Computed values

## ZrSSe (Pmn21)
r2SCAN+D3(BJ)-ATM results
hole mass (harmonic mean over directions): 0.341 m_e

## tetragonal Cs$_2$OsO$_4$ (I-42m)
PBEsol results
remark: doubtful
hole mass (harmonic mean over directions): 8.719 m_e

## orthorhombic CaV$_2$O$_5$ (Cmcm)
PBEsol results
hole mass (harmonic mean over directions): 5.281 m_e
largest spin moment on one atom: 0.736 μB

## tetragonal BeZnSiGeAs$_4$ (I-4)
PBEsol results
hole mass (harmonic mean over directions): 0.157 m_e
shear modulus (Hill average): 47.79 GPa
Young's modulus (Hill average): 118.3 GPa
elastic constant C11: 119.9 GPa
elastic constant C12: 52.73 GPa
elastic constant C13: 52.39 GPa

## ZnAlAsS (R3m)
r2SCAN results
hole mass (harmonic mean over directions): 0.305 m_e

## Sn2ZrTiO6 (I4mm)
PBEsol results
hole mass (harmonic mean over directions): 0.467 m_e
highest zone-centre vibration of the computed cell: 808.3 cm⁻¹

## BiSbTe3 (Pmn21)
r2SCAN+D4 results
hole mass (harmonic mean over directions): 0.478 m_e
measured: BiSbTe3 (R-3m): hole mass 0.14 m_e (single crystal, cyclotron mass, p-type metallic sample, Shubnikov-de Haas oscillations)

## monoclinic Ga$_4$Se$_3$S (C2/m)
rVV10 results
hole mass (harmonic mean over directions): 0.177 m_e
shear modulus (Hill average): 17.54 GPa
Young's modulus (Hill average): 44.49 GPa
Poisson's ratio (Hill average): 0.268

## NbSe2Br2 (C2/m), sheet, 2 layers
r2SCAN+D3(BJ)-ATM results
hole mass (harmonic mean over directions): 3.304 m_e

## trigonal MgLaCuP$_2$ (P3m1)
PBEsol results
hole mass (harmonic mean over directions): 0.380 m_e

## monoclinic Cd$_5$HgS$_3$Te$_2$Se (Cm)
GLLB-SC results
hole mass (harmonic mean over directions): 0.265 m_e

## trigonal HgZn$_2$S$_2$Se (P3m1)
PBEsol results
hole mass (harmonic mean over directions): 0.188 m_e
shear modulus (Hill average): 24.43 GPa
Young's modulus (Hill average): 65.28 GPa
elastic constant C11: 101.7 GPa
elastic constant C12: 47.31 GPa

## CaSbO4 (P-1)
LDA results
remark: doubtful
hole mass (harmonic mean over directions): 8.463 m_e

## monoclinic SrAg$_2$Te$_2$ (C2/c)
r2SCAN results
hole mass (harmonic mean over directions): 0.463 m_e

## triclinic Cu$_4$ZnCdSi$_2$S$_4$Se$_4$ (P1)
r2SCAN results
hole mass (harmonic mean over directions): 0.480 m_e
energy of mixing from Cu2ZnSiS2Se2 and Cu2CdSiS2Se2 in the C2 structure: 5.513 meV/atom

## triclinic Ag$_4$Al$_3$GaSe$_8$ (P1)
HSE06 results
hole mass (harmonic mean over directions): 0.474 m_e
energy of mixing from AgAlSe2 and AgGaSe2 in the Pna21 structure: 0.568 meV/atom

## RbTlI2 (R-3m)
mTASK results
remark: doubtful
hole mass (harmonic mean over directions): 1.780 m_e

## monoclinic SiSTe (P2$_1$/c)
LAK results
hole mass (harmonic mean over directions): 1.433 m_e
median energy of the optical transitions: 5.842 eV

## tetragonal YBiO$_4$ (I4$_1$/amd)
PBEsol results
remark: doubtful
hole mass (harmonic mean over directions): 1.549 m_e

## monoclinic InSbS (Cm), nanosheet, 1 layer
r2SCAN+D3(BJ) results
hole mass (harmonic mean over directions): 0.816 m_e

## monoclinic ZrSnPtS$_6$ (Cm), nanosheet, 1 layer
rVV10 results
hole mass (harmonic mean over directions): 0.413 m_e

## orthorhombic CsMgZn$_3$As$_3$ (Pmm2)
PBEsol results
remark: doubtful: the gap is so narrow that the bands may be inverted
hole mass (harmonic mean over directions): 0.244 m_e

## Sr4NbSb3O14 (Cm)
r2SCAN results
remark: doubtful
hole mass (harmonic mean over directions): 1.664 m_e

## tetragonal Al$_4$SnSiSe$_2$ (I-4)
HSE03 results
hole mass (harmonic mean over directions): 0.482 m_e
energy of mixing from Al2SiSe and Al2SnSe in the I-42d structure: 12.18 meV/atom

## orthorhombic In$_2$S$_3$ (diindium trisulfide) (Cmc2$_1$), nanosheet, 1 layer
rVV10 results
remark: doubtful
hole mass (harmonic mean over directions): 1.460 m_e

## monoclinic Ba$_4$Cu$_8$Te$_5$Se$_3$ (Pm)
r2SCAN results
hole mass (harmonic mean over directions): 0.391 m_e

## trigonal Pb$_2$GeBr$_6$ (P-31m), nanosheet, 1 layer
LDA results
hole mass (harmonic mean over directions): 4.244 m_e

## orthorhombic AgPbI$_3$ (Cmc2$_1$), nanosheet, 2 layers
LDA results
hole mass (harmonic mean over directions): 1.253 m_e

## Ca4Mg3CoS8 (Fmm2)
r2SCAN results
hole mass (harmonic mean over directions): 1.237 m_e
largest spin moment on one atom: 2.406 μB

## InGaAl4As6 (Cm)
PBEsol results
hole mass (harmonic mean over directions): 0.177 m_e
energy of mixing from InAl2As3 and GaAl2As3 in the Imm2 structure: 2.447 meV/atom

## Bi2Sb2S3Se3 (Pmc21), sheet, 1 layer
PBEsol results
hole mass (harmonic mean over directions): 1.034 m_e

## Sc2Sb2SeS5 (Pm)
r2SCAN+D3(BJ) results
hole mass (harmonic mean over directions): 0.625 m_e
energy of mixing from ScSbSe3 and ScSbS3 in the P21/m structure: -0.401 meV/atom